Within r2SCAN, SrBrI [P4/nmm] is found to have a lattice parameter a of 5.026 Å, a c of 8.349 Å, a crystallographic density Dx of 4.637 g/cm3, a mean nearest-neighbor separation of 3.223 Å and an average nearest-neighbor distance around Sr (CN = 9) of 3.438 Å.